Task: estimate the r²SCAN+rVV10 result for La2PdI2 (space group R-3m).
Answer: calculated band gap 0.00 eV